{"formula": "reaction Zn(C2H5)* + H* → Zn* + C2H6* on Ru(0001) precovered with 11.8 O per nm²", "case": "1.02 nm² cell", "xc": "optB88-vdW//rev-vdW-DF2", "remark": "the same calculation in rev-vdW-DF2 missed its lab check on clean surfaces' barriers; the barrier may be too low, as DFT didn't follow the whole path; DFT didn't follow the whole path", "activation barrier with respect to the separately adsorbed reactants [eV]": 1.45, "activation energy of the reverse reaction from the separately adsorbed products [eV]": 1.39}
{"formula": "the reaction CH2CC* + O* → CHCC* + OH* on Mo(321)", "xc": "rev-vdW-DF2", "remark": "this method missed its lab check", "activation barrier with respect to the separately adsorbed reactants [eV]": 1.44}
{"formula": "the reaction CH3CHC(O)CHCHCHCH* + O* → CH3CHC(O)CHCHCHC* + OH* on Rh(111)", "xc": "optB88-vdW//rev-vdW-DF2", "remark": "the same calculation in rev-vdW-DF2 missed its lab check", "activation barrier with respect to the separately adsorbed reactants [eV]": 1.32}